[r2SCAN+rVV10] β-Si₃N₄(0001) with surface densities of 6.0 nm⁻² for NH₂ and 6.0 nm⁻² for NH, band of the C-C stretch of CH bonded to two C and Hf (mixed with the bend of CH bonded to two C and Hf; the 2nd highest in wavenumber of 3 such; 6 modes per cell) at the reacting site after the step N-H* + Hf(MeCp)2Me(OMe) → N-Hf(MeCp)2(OMe)* + CH4, cell area 1.5 nm² (remark: such values missed their lab check in r2SCAN+rVV10; the product may have lower forms): harmonic wavenumber (intensity-weighted mean) = 1407 cm-1, harmonic wavenumber with D in place of H = 1362 cm-1
[r2SCAN+rVV10] clean (2 × 1) Si(001) surface, band of the antisymmetric N-H stretch of NH2 bonded to Si (one mode per cell) at the reacting site after the step NH3(g) → NH2* + H* (at the two atoms of one dimer (bare Si and bare Si)), cell area 2.4 nm² (remark: the product may have lower forms): harmonic wavenumber = 3615 cm-1, anharmonic wavenumber (Morse estimate) = 3456 cm-1, harmonic wavenumber with D in place of H = 2667 cm-1